Computed values

When the aqueous equilibrium [Cd(SO4)(H2O)5] ⇌ [Cd(SO4)(OH)(H2O)3]⁻ + H2O + H⁺ (ligand, in any protonation state: sulfate) is calculated with ωB97M-V/SMD//B3LYP-D4 with 12 explicit outer waters (remark: this method missed its lab check; the method's mean absolute error on like measurements is 1.6 log units), the pKa at 25 °C is 12.3 and the standard Gibbs energy of reaction at 25 °C is 70.1 kJ/mol. We ran PBE0-D3(BJ)/SMD//B3LYP-D4 with no outer waters and a literature proton hydration energy on the reaction [TiO(H2PO4)2(H2O)3](aq) ⇌ [Ti(H2PO4)2(OH)3(H2O)]⁻(aq) + H⁺(aq) (ligand, in any protonation state: phosphate) (remark: the same calculation in ωB97M-V/SMD missed its lab check; the method's mean absolute error on like measurements is 4.1 log units) and found that its pKa at 25 °C is 0.9. When the reaction [Ru(C2HO4)(H2O)5]⁺ ⇌ [Ru(C2O4)(H2O)4] + H2O + H⁺ in aqueous solution (ligand, in any protonation state: oxalate) is calculated with PBE0-D3(BJ)/SMD//B3LYP-D4 with no outer waters and a literature proton hydration energy (remark: the same calculation in ωB97M-V/SMD missed its lab check; the method's mean absolute error on like measurements is 4.1 log units), the pKa at 25 °C is 0.0. When the aqueous-phase conversion of [Ru(C2O4)2(H2O)2]⁻ to [Ru(C2O4)2(OH)(H2O)]²⁻ with release of H⁺ (ligand, in any protonation state: oxalate) is calculated with ωB97M-V/SMD//B3LYP-D4 with 12 explicit outer waters (remark: this method missed its lab check; the method's mean absolute error on like measurements is 1.6 log units), the pKa at 25 °C is 7.9 and the standard Gibbs energy of reaction at 25 °C is 45.1 kJ/mol. We ran ωB97M-V/SMD//B3LYP-D4 with no outer waters and a literature proton hydration energy on the solution-phase equilibrium [Mg(C4H5O6)(H2O)5]⁺ ⇄ [Mg(C4H4O6)(H2O)5] + H⁺ (solvent: water) (ligand, in any protonation state: L-tartrate) (remark: this method missed its lab check; the method's mean absolute error on like measurements is 4.1 log units) and found that its pKa at 25 °C is -0.1 and its standard Gibbs energy of reaction at 25 °C is -0.4 kJ/mol. We ran LC-ωPBE-D3(BJ)/SMD//B3LYP-D4 with no outer waters and a literature proton hydration energy on the aqueous-phase deprotonation reaction [Fe(C2H8N2)(H2O)4]²⁺ → [Fe(C2H8N2)(OH)(H2O)3]⁺ + H⁺ (ligand, in any protonation state: ethylenediamine) (remark: the same calculation in ωB97M-V/SMD missed its lab check; the method's mean absolute error on like measurements is 4.1 log units) and found that its pKa at 25 °C is 11.8. When [LaCl2(H2O)7]⁺(aq) ⇌ [LaCl2(OH)(H2O)4](aq) + 2 H2O + H⁺(aq) is calculated with PBE0-D3(BJ)/SMD//B3LYP-D4 with 12 explicit outer waters (remark: the same calculation in ωB97M-V/SMD missed its lab check; the method's mean absolute error on like measurements is 2.2 log units; a species often fell apart among outer waters), the pKa at 25 °C is 6.4. When the solution-phase equilibrium [Mn(C6H5O2)(H2O)4]⁺ ⇄ [Mn(C6H4O2)(H2O)4] + H⁺ (solvent: water) (ligand, in any protonation state: catecholate) is calculated with PBE0-D3(BJ)/SMD//B3LYP-D4 with 12 explicit outer waters (remark: the same calculation in ωB97M-V/SMD missed its lab check; the method's mean absolute error on like measurements is 2.2 log units), the pKa at 25 °C is 3.6. When the aqueous equilibrium [Fe(H3SiO4)(H2O)5]⁺ ⇌ [Fe(H3SiO4)(OH)(H2O)4] + H⁺ (ligand, in any protonation state: silicate) is calculated with r²SCAN-D4/SMD//B3LYP-D4 with no outer waters and a literature proton hydration energy (remark: the same calculation in ωB97M-V/SMD missed its lab check; the method's mean absolute error on like measurements is 4.0 log units), the pKa at 25 °C is 11.0. When the aqueous equilibrium [Ta(C4H3O6)(OH)3]⁻ + H2O ⇌ [Ta(C4H3O6)(OH)4]²⁻ + H⁺ (ligand, in any protonation state: L-tartrate) is calculated with ωB97M-V/SMD//B3LYP-D4 with 12 explicit outer waters (remark: this method missed its lab check; the method's mean absolute error on like measurements is 1.6 log units), the pKa at 25 °C is 7.8 and the standard Gibbs energy of reaction at 25 °C is 44.8 kJ/mol. When the aqueous-phase reaction Ba(C6H4O2)(H2O)6 + H2O → Ba(C6H4O2)(OH)(H2O)6⁻ + H⁺ (ligand, in any protonation state: catecholate) is calculated with ωB97M-V/SMD//B3LYP-D4 with 12 explicit outer waters (remark: this method missed its lab check; the method's mean absolute error on like measurements is 1.6 log units), the pKa at 25 °C is 14.8 and the standard Gibbs energy of reaction at 25 °C is 84.5 kJ/mol. When the solution-phase equilibrium [Ru(HSO4)(H2O)5]⁺ ⇄ [Ru(SO4)(H2O)5] + H⁺ (solvent: water) (ligand, in any protonation state: sulfate) is calculated with ωB97M-V/SMD//B3LYP-D4 with 12 explicit outer waters (remark: this method missed its lab check; the method's mean absolute error on like measurements is 1.6 log units), the pKa at 25 °C is -0.5 and the standard Gibbs energy of reaction at 25 °C is -2.8 kJ/mol. When [Cd(C2H4NO2)(H2O)4]⁺(aq) + H2O(aq) ⇌ [Cd(C2H4NO2)(OH)(H2O)4](aq) + H⁺(aq) (ligand, in any protonation state: glycinate) is calculated with LC-ωPBE-D3(BJ)/SMD//B3LYP-D4 with no outer waters and a literature proton hydration energy (remark: the same calculation in ωB97M-V/SMD missed its lab check; the method's mean absolute error on like measurements is 4.1 log units), the pKa at 25 °C is 18.2. When the reaction [Pb(C2H6O7P2)(H2O)3](aq) ⇌ [Pb(C2H5O7P2)(H2O)3]⁻(aq) + H⁺(aq) (ligand, in any protonation state: 1-hydroxyethane-1,1-diphosphonate) is calculated with ωB97M-V/SMD//B3LYP-D4 with no outer waters and a literature proton hydration energy (remark: this method missed its lab check; the method's mean absolute error on like measurements is 4.1 log units), the pKa at 25 °C is 5.7 and the standard Gibbs energy of reaction at 25 °C is 32.7 kJ/mol. When the solution-phase equilibrium [Cd(CH2N5)(H2O)5]⁺ ⇄ [Cd(CH2N5)(OH)(H2O)4] + H⁺ (solvent: water) (ligand, in any protonation state: 5-aminotetrazolate) is calculated with LC-ωPBE-D3(BJ)/SMD//B3LYP-D4 with no outer waters and a literature proton hydration energy (remark: the same calculation in ωB97M-V/SMD missed its lab check; the method's mean absolute error on like measurements is 4.1 log units), the pKa at 25 °C is 11.6. We ran PBE0-D3(BJ)/SMD//B3LYP-D4 with 12 explicit outer waters on the aqueous equilibrium [Mn(C3H2O4)(H2O)4] + H2O ⇌ [Mn(C3H2O4)(OH)(H2O)4]⁻ + H⁺ (ligand, in any protonation state: malonate) (remark: the same calculation in ωB97M-V/SMD missed its lab check; the method's mean absolute error on like measurements is 2.2 log units) and found that its pKa at 25 °C is 10.4. When the reaction [La(HO2)2(H2O)5]⁺ ⇌ [La(HO2)2(OH)(H2O)3] + H2O + H⁺ in aqueous solution (ligand, in any protonation state: peroxide) is calculated with LC-ωPBE-D3(BJ)/SMD//B3LYP-D4 with no outer waters and a literature proton hydration energy (remark: the same calculation in ωB97M-V/SMD missed its lab check; the method's mean absolute error on like measurements is 4.1 log units), the pKa at 25 °C is 14.7. When the aqueous equilibrium [Sr(C2HO4)(H2O)6]⁺ ⇌ [Sr(C2O4)(H2O)6] + H⁺ (ligand, in any protonation state: oxalate) is calculated with ωB97M-V/SMD//B3LYP-D4 with 12 explicit outer waters (remark: this method missed its lab check; the method's mean absolute error on like measurements is 1.6 log units), the pKa at 25 °C is 3.0 and the standard Gibbs energy of reaction at 25 °C is 17.1 kJ/mol. When the aqueous equilibrium [Sb(C6H6O7)(OH)(H2O)] ⇌ [Sb(C6H4O7)(H2O)2]⁻ + H⁺ (ligand, in any protonation state: citrate) is calculated with r²SCAN-D4/SMD//B3LYP-D4 with 12 explicit outer waters (remark: the same calculation in ωB97M-V/SMD missed its lab check; the method's mean absolute error on like measurements is 2.6 log units), the pKa at 25 °C is 3.9. When the aqueous equilibrium [Te(HPO4)(OH)5]⁻ ⇌ [Te(PO4)(OH)5]²⁻ + H⁺ (ligand, in any protonation state: phosphate) is calculated with r²SCAN-D4/SMD//B3LYP-D4 with 12 explicit outer waters (remark: the same calculation in ωB97M-V/SMD missed its lab check; the method's mean absolute error on like measurements is 2.6 log units), the pKa at 25 °C is 1.1. We ran r²SCAN-D4/SMD//B3LYP-D4 with 12 explicit outer waters on the aqueous-phase deprotonation reaction [Zn(C2H3N3)2(H2O)4]²⁺ → [Zn(C2H2N3)(C2H3N3)(H2O)4]⁺ + H⁺ (ligand, in any protonation state: 1,2,4-triazole) (remark: the same calculation in ωB97M-V/SMD missed its lab check; the method's mean absolute error on like measurements is 2.6 log units) and found that its pKa at 25 °C is 3.6. We ran r²SCAN-D4/SMD//B3LYP-D4 with 12 explicit outer waters on the solution-phase equilibrium [Hg(CH3N5)(OH)(H2O)2]⁺ ⇄ [Hg(CH2N5)(OH)(H2O)2] + H⁺ (solvent: water) (ligand, in any protonation state: 5-aminotetrazolate) (remark: the same calculation in ωB97M-V/SMD missed its lab check; the method's mean absolute error on like measurements is 2.6 log units) and found that its pKa at 25 °C is 3.2. We ran PBE0-D3(BJ)/SMD//B3LYP-D4 with no outer waters and a literature proton hydration energy on the aqueous equilibrium [TiO(C2H3O2)2(H2O)2] ⇌ [Ti(C2H3O2)2(OH)3]⁻ + H⁺ (ligand, in any protonation state: acetate) (remark: the same calculation in ωB97M-V/SMD missed its lab check; the method's mean absolute error on like measurements is 4.1 log units) and found that its pKa at 25 °C is 4.3. We ran r²SCAN-D4/SMD//B3LYP-D4 with no outer waters and a literature proton hydration energy on the reaction [Sc(C6H5O7)(H2O)4](aq) ⇌ [Sc(C6H5O7)(OH)(H2O)3]⁻(aq) + H⁺(aq) (ligand, in any protonation state: citrate) (remark: the same calculation in ωB97M-V/SMD missed its lab check; the method's mean absolute error on like measurements is 4.0 log units) and found that its pKa at 25 °C is 8.7.